Computed values

Formula  Symmetry  System  Theory  Result  experiment
ScPd5In2  I4/mmm  -  rMS-RPBEl  electronic density of states near the Fermi level (within about 0.4 eV) 0.320 states/eV per atom  -
D022 VAl3  I4/mmm  Ge substituting for V, 1 in 9  HISS  electronic density of states near the Fermi level (within about 0.4 eV) 0.253 states/eV per atom  -
Ba4Cu3O6Se  Im-3m  neutral O self-interstitial (O_i), 28-atom cell  DFT-LDA  electronic density of states near the Fermi level (within about 0.4 eV) 0.168 states/eV per atom  -
Ti2FeIr2CuAl2  P-4m2  -  HSE12  electronic density of states near the Fermi level (within about 0.4 eV) 0.248 states/eV per atom  -
Y6AsSe5  C2/m  substitutional N on the Se site (N_Se) (site 2 of 3), 1 in 15  GGA-PBEsol  electronic density of states near the Fermi level (within about 0.4 eV) 0.411 states/eV per atom  -
ZrVAg  P4/nmm  substitutional W on the vanadium site (W_V), 1 in 8  HSE06 hybrid DFT  electronic density of states near the Fermi level (within about 0.4 eV) 0.642 states/eV per atom  -
NbWNi2Ge2  Pmn21  -  GGA-PBEsol  electronic density of states near the Fermi level (within about 0.4 eV) 0.514 states/eV per atom; ΔE_mix vs. Pnma NbNiGe and Pnma WNiGe -10.96 meV atom⁻¹  -
Ti6In2N  P4/mmm  substitutional Sn on the Ti site (Sn_Ti) (14-fold site), 4.17% Sn  GGA-PBEsol  electronic density of states near the Fermi level (within about 0.4 eV) 1.174 states/eV per atom  -
SnGe2  I-4m2  substitutional Sb on the Ge site (Sb_Ge) (next to 4 Sn), 1 in 20  HISS  electronic density of states near the Fermi level (within about 0.4 eV) 0.155 states/eV per atom  -
ZrTi5C6  C2/m  substitutional P on the C site (P_C) (site 1 of 2), 1 in 18  OFR2  electronic density of states near the Fermi level (within about 0.4 eV) 0.175 states/eV per atom  -
HfNb4C3  P63/mmc  Zr substituting for Hf, 25% Zr  GGA-PBEsol  electronic density of states near the Fermi level (within about 0.4 eV) 0.567 states/eV per atom  -
FeMn2S4  Cm  neutral S monovacancy (V_S) (site 3 of 3), 28-atom cell  r2SCAN meta-GGA  electronic density of states near the Fermi level (within about 0.4 eV) 0.470 states/eV per atom; spin polarization near the Fermi level -1.75 %; total magnetic moment per cell 5.446 μB; largest atomic spin magnetic moment 4.176 μB  -
Fe  P6/mmm  -  MGGAC  electronic density of states near the Fermi level (within about 0.4 eV) 0.774 states/eV per atom; spin polarization near the Fermi level -65.80 %; largest atomic spin magnetic moment 2.709 μB  Fe (γ (fcc), Fm-3m): ordered moment 0.7 μB (for Fe, approximate, metastable γ-Fe at low temperature)
LaScGa2  Fm-3m  neutral Ga vacancy, 32-atom cell  GGA-PBEsol  electronic density of states near the Fermi level (within about 0.4 eV) 0.674 states/eV per atom  -
YNi4P2  P42/mnm  -  MVS  electronic density of states near the Fermi level (within about 0.4 eV) 0.719 states/eV per atom  -
HfRuNiSi2  I-4m2  neutral Hf antisite on the Ru site (Hf_Ru), 25-atom cell  GGA-PBEsol  electronic density of states near the Fermi level (within about 0.4 eV) 0.487 states/eV per atom  -
AgCu2  Cm  substitutional Co on the Cu site (Co_Cu) (site 3 of 6), 1 in 24  vdW-DF2  electronic density of states near the Fermi level (within about 0.4 eV) 0.356 states/eV per atom; spin polarization near the Fermi level -15.61 %; total magnetic moment per cell 1.262 μB; largest atomic spin magnetic moment 1.314 μB  -
Ba4Au5Ge3  Cm  neutral Au monovacancy (V_Au) (next to 3 Ge), 36-atom cell  MGGAC  electronic density of states near the Fermi level (within about 0.4 eV) 0.359 states/eV per atom  -
ScRhGaAl4  P4/mmm  -  optB88-vdW  electronic density of states near the Fermi level (within about 0.4 eV) 0.294 states/eV per atom  -
HfCu4Zn  F-43m  substitutional Ti on the Hf site (Ti_Hf), 1 in 4  r2SCAN meta-GGA  electronic density of states near the Fermi level (within about 0.4 eV) 0.328 states/eV per atom  -
Ti6VSb2  P-62m  -  HSEsol  electronic density of states near the Fermi level (within about 0.4 eV) 0.699 states/eV per atom  -
VPt8  I4/mmm  -  r2SCAN meta-GGA  electronic density of states near the Fermi level (within about 0.4 eV) 0.999 states/eV per atom  -
LaW17C18  R3m  -  HISS  electronic density of states near the Fermi level (within about 0.4 eV) 0.241 states/eV per atom  -
Bi2Te3-type In2Te3  R-3m  substitutional Nb on the In site (Nb_In), 1 in 14  DFT-LDA  electronic density of states near the Fermi level (within about 0.4 eV) 0.355 states/eV per atom  -